Simulation summary

O adsorbed on monolayer Rh on Ir(111) after exposure to 30 L of O2 at 200 K | BEEF-vdW (VASP) | adsorption energy of the last O atoms added -1.34 eV | ⟨E_ads(O)⟩ -1.58 eV